DFT results

[PET-MAD-S 1.6 (machine-learned potential)] rhombohedral ordered Ba₀.₂₅Ca₀.₇₅Pb₂ (R32, #155): lowest optical phonon at the zone centre (negative if imaginary) = -61.93 cm⁻¹
[PET-OMAD-S+D3(BJ) (machine-learned potential)] cubic Sc₅AuS₈ (F-43m, #216): lowest optical phonon at the zone centre (negative if imaginary) = 55.40 cm⁻¹, mean lattice thermal conductivity at 300 K = 0.886 W/(m K), mean lattice thermal conductivity at 300 K with a single isotope of each element = 0.887 W/(m K)